DFT results

| formula | system | theory | remark | result |
|---|---|---|---|---|
| wurtzite Al₀.₆₇Sc₀.₃₃N(0001) capacitor with short-circuited Pt(111) electrodes | 8 cation planes thick, ordered alloy with zigzag chains of the rarer cation, fcc Pt strained to fit the film, abrupt single-domain model, with 2/3 N added for each outermost cation at its top interface | TASK on r2SCAN+rVV10 geometries | not checked against measurements; an electrode reconstructed | shift in the average of the top and bottom electron barriers on switching the polarization from down to up -0.23 eV |
| a shorted capacitor of polar (Pca21) Hf0.5Zr0.5O2 (001) between Ti-ended TiN(111) electrodes | 8 cation planes thick, ordered alloy, rock-salt TiN strained to fit the film, abrupt single-domain model, polarization counted from cubic fluorite, with Ti in place of all the outermost cations at its top interface | RPBE on r2SCAN+rVV10 geometries | not checked against measurements; sensitive to spin | shift in the average of the top and bottom electron barriers on switching the polarization from down to up -0.11 eV |
| P4mm BaTiO₃(001) ferroelectric capacitor with RuO₂-terminated SrRuO₃(001) top and bottom electrodes in short circuit | 17 cation planes thick, ending in BaO, cubic perovskite SrRuO3 strained to fit the film, abrupt single-domain model, with Ca in place of all the outermost cations at its top interface | TASK on r2SCAN+rVV10 geometries | not checked against measurements; sensitive to spin; a band edge is near the Fermi level in r2SCAN+rVV10, so carriers may spill into the film | shift in the average of the top and bottom electron barriers on switching the polarization from down to up 0.05 eV |
| W/o-Hf₀.₅Zr₀.₅O₂/W stack in short circuit ((001)-oriented Pca2_1 film, (110)-oriented metal) | 8 cation planes thick, ordered alloy, bcc W strained to fit the film, abrupt single-domain model, polarization counted from cubic fluorite, with 1/2 O removed and 1/2 N added for each outermost cation at its top interface | r2SCAN+rVV10 | not checked against measurements | shift in the average of the top and bottom electron barriers on switching the polarization from down to up -0.42 eV; Eup − E_down per unit area 0.08 J/m2; top-electrode voltage that equalises the energies of the two polarisation states (to first order) -0.07 V |
| Ru/o-Hf₀.₅Zr₀.₅O₂/Ru stack in short circuit ((111)-oriented Pca2_1 film, (0001)-oriented metal) | 6 cation planes thick, ordered alloy, hcp Ru strained to fit the film, abrupt single-domain model, polarization counted from cubic fluorite, with Y in place of all the outermost cations and 1/2 O removed for each outermost cation at its top interface | PBEsol on r2SCAN+rVV10 geometries | not checked against measurements | shift in the average of the top and bottom electron barriers on switching the polarization from down to up -0.32 eV; Eup − E_down per unit area -0.14 J/m2 |